DFT results

diamond (C), O–vacancy pair (OC–VC), net spin 3 μB at charge -1 and 2 μB at charge -2; DFT (r2SCAN) (remark: the spin is unsure; this method missed its lab check); transition level above valence band (-1/-2): 4.33 eV; transition level below conduction band (-1/-2): 0.03 eV
amorphous In-Ga-Zn oxide (In:Ga:Zn = 2:3:1), O atom (neighbours Zn at 1.98 Å (which has 4 O), In at 2.08 Å (4 O), Ga at 2.20 Å (4 O), In at 2.39 Å (6 O); 1.7 Å from the defect) at an O vacancy with one H 4.0 Å away (charge 0; as H on metal; the missing O was bonded to 2 In and 2 Ga; the metals nearest to the vacant site are In at 1.7 Å, Zn at 1.8 Å, Ga at 2.2 Å, Ga at 3.2 Å and Ga at 3.6 Å); LAK on r2SCAN geometries (remark: a learned potential made the glass; it may ionize in a larger cell; this form is never the stable one in HSE06); net s spin on the atom (in its PAW sphere): 0.006 electrons; net p spin on the atom (in its PAW sphere): 0.095 electrons
reaction 2 Ni(EtCp)2(g) + 9/2 [AlH(CH3)2]2(g) → Ni2Al3(s) + 6 Al(CH3)3(g) + 4 cyclo[C(CHCH3)CHCHCHCH](g) + 13/2 H2(g); rev-vdW-DF2 (remark: this method missed its lab check, putting depositions too far uphill); electronic reaction energy: 2.64 eV; reaction free energy with each gas at 1 bar (200 °C): -5.02 eV; reaction free energy with each gas at 1 bar (300 °C): -6.41 eV; reaction free energy with each gas at 1 bar (400 °C): -7.81 eV
niobium adatom on tungsten (110); r2SCAN+rVV10; distance to the nearest W atom (at the easiest hop's saddle): 2.47 Å; height above the clean surface's outermost atom (at the easiest hop's saddle): 1.98 Å; Bader charge (at the easiest hop's saddle): 0.44 e; magnitude of its Hirshfeld spin moment (at the easiest hop's saddle): 0.00 μB
elementary step N2H4* → NH2NH* + H* on the Ru(0001) surface precovered by 3.1 Me-amd nm⁻², 1.59 nm² cell, Me-amd: N,N'-dimethylacetamidinate; harmonic transition-state theory on r2SCAN+rVV10//rev-vdW-DF2 (remark: the same calculation in rev-vdW-DF2 missed its lab check on clean surfaces' barriers); log10 of the forward rate constant in s⁻¹ (200 °C): 6.5; log10 of the forward rate constant in s⁻¹ (300 °C): 7.7; log10 of the forward rate constant in s⁻¹ (400 °C): 8.5; log10 of the backward rate constant in s⁻¹ (300 °C, per site at unit coverages): -1.0
CH3C(CH2)NCHCH adsorbed on the NiSi (010) facet terminated by nickel and silicon (b axis shortest, c axis longest); rev-vdW-DF2; shortest bond from adsorbate C to surface Si: 1.88 Å; shortest bond from adsorbate N to surface Si: 1.90 Å; longest C-C bond length within the adsorbate: 1.50 Å; longest C-N bond length within the adsorbate: 1.42 Å
cubic Y2O3, Si atom occupying an Y lattice site next to interstitial O (Si_Y–O_i), charge -1, C1 symmetry; PBEsol at r2SCAN's lattice; mean distance from Si to 4 O neighbours (for the defect's Si): 1.659 Å; bond length O-Si (the shortest at the defect): 1.639 Å
AlN, Ga atom occupying an Al lattice site next to a Li atom occupying an Al lattice site (GaAl–LiAl), charge 0, spin 1, about Cs symmetry, nucleus: N with 3 Al at 1.83 to 1.86 Å and 1 Li at 1.90 Å, 3.4 Å from the atom with the most spin, mean of 2 alike; hybrid DFT (HSE06); net p spin on the atom (in its PAW sphere): 0.059 electrons
monoclinic HfO2 (P2_1/c, No. 14), Ba atom occupying a Hf lattice site next to a Ta atom occupying a Hf lattice site (BaHf–TaHf), charge -2, spin 1/2, about C1 symmetry, nucleus: Hf with 7 O at 2.04 to 2.24 Å, 4.02 Å from the atom with the most spin; PBEsol on HSE06 geometries (remark: hardly checked against measurements for such a metal; the isotropic part lacks core polarization); isotropic ¹⁷⁷Hf hyperfine coupling a: 6.58 MHz; axial ¹⁷⁷Hf hyperfine coupling b (A∥ = a + 2b): 0.50 MHz
amorphous Al2O3 surface with an F coverage of 7.2 nm⁻², ligand transfer F* + Ga(NMe2)3 → NMe2* + GaF(NMe2)2, which hands NMe2 to a top Al atom (originally bonded to 2 O and 2 F), 1.11 nm² cell; HSE06-D3(BJ)//r2SCAN+rVV10 (remark: not checked against measurements; one patch of a glass that a learned potential made; the surface is metastable, as it has a lower form); adsorption energy before reaction (negative if bound): -2.21 eV; reaction energy (from the separated reactants to the separated products): 0.19 eV; reaction energy (from the separated reactants to the adsorbed products, before desorption): -1.22 eV; desorption energy of the gaseous product: 1.41 eV
adsorbed Mo(C6H6)2 on Mo(321) with preadsorbed O at 10.8 atoms/nm², 1.67 nm² cell; RPBE//rev-vdW-DF2 (remark: the same calculation in rev-vdW-DF2 missed its lab check on clean surfaces; includes a transfer of charge that depends on the cell, and is probably overstated; an adsorbed state may be short-lived; it may split as it lands; an adsorbate's ring lies on the surface, and has nearly left its metal; it binds differently on the clean surface); change in adsorption energy from the clean surface (positive if weaker): 2.24 eV
SiF3I adsorbate on the Si termination of HfSi(210) (axis convention b < c < a); rev-vdW-DF2 (remark: this method missed its lab check on binding energies); harmonic free energy of adsorption at 10 Pa (200 °C): 0.52 eV; harmonic free energy of adsorption at 10 Pa (300 °C): 0.76 eV; harmonic free energy of adsorption at 10 Pa (400 °C): 1.00 eV